coincidence interface of Rh(111) with TiN(001), matched at 16:11 surface cells, rotated by 4.3°, TiN strained by 2.4% and -0.8% / r2SCAN (remark: an idealized interface) / shortest distance between rhodium and nitrogen atoms on opposite sides of the interface: 2.12 angstrom / shortest distance between rhodium and titanium atoms on opposite sides of the interface: 2.45 angstrom